Within MACE-MPA-0 (machine-learned potential), the (001) surface of CaRu4Ge6 (I-42m) (9.1 Å film) is found to have a specific surface energy of 1.29 J/m².
Within r2SCAN+D3(BJ)-ATM, a (10-10)-oriented surface of SrPdIn (P-62m, no. 189) (t_film = 13.0 Å) is found to have a specific surface energy of 0.94 J/m².
Within HSE12s, the (100) surface of La5IrGa2 (Pbam) (19.8 Å film) (remark: doubtful: it includes the strain energy of another functional's geometry) is found to have a specific surface energy of 0.71 J/m².
The (100) surface of BaRhIrSn2 (P4/nmm) (6.9 Å film) was studied in HSE06 (remark: doubtful: it includes the strain energy of another functional's geometry), where its specific surface energy equals 0.89 J/m².
A (101)-oriented surface of Rh5Cu (P4/mmm, no. 123) (t_film = 10.4 Å) was studied in LDA (remark: doubtful: it includes the strain energy of another functional's geometry), where its specific surface energy equals 2.75 J/m².
A (100)-oriented surface of Ca2MgPAs (Cmc2_1, no. 36) (t_film = 8.4 Å) was studied in HSE06, where its specific surface energy equals 1.05 J/m².
Within SevenNet-0 (machine-learned potential), a (10-10)-oriented surface of Hf2Pd3In (P-3m1, no. 164) (t_film = 4.0 Å) is found to have a specific surface energy of 1.39 J/m².
Within PET-MAD-S 1.6 (machine-learned potential), the (100) surface of AgCu9 (C2/m) (16.2 Å film) is found to have a specific surface energy of 1.84 J/m².